Simulation summary

Task: estimate the DFT-HSE06 result for the Rh(Ce) defect in ceria (cerium dioxide) in #225.
Answer: nearest-neighbour distance d_NN of Rh (neighbour: O), charge +7 1.87 Å, off-centre displacement of the Rh atom at charge +7 0.61 Å, nearest-neighbour distance d_NN of Rh (neighbour: O), charge +6 1.89 Å, off-centre displacement of the Rh atom at charge +6 0.56 Å, nearest-neighbour distance d_NN of Rh (neighbour: O), charge +5 1.92 Å and off-centre displacement of the Rh atom at charge +5 0.48 Å

Task: estimate the DFT-r2SCAN result for Rh on Sr's site in cubic SrTiO3 in Pm-3m.
Answer: nearest-neighbour distance d_NN of Rh (neighbour: O), charge +3 1.94 Å, off-centre displacement of the Rh atom at charge +3 0.94 Å, nearest-neighbour distance d_NN of Rh (neighbour: O), charge +2 1.92 Å, off-centre displacement of the Rh atom at charge +2 1.04 Å, nearest-neighbour distance d_NN of Rh (neighbour: O), charge +1 1.93 Å and off-centre displacement of the Rh atom at charge +1 1.03 Å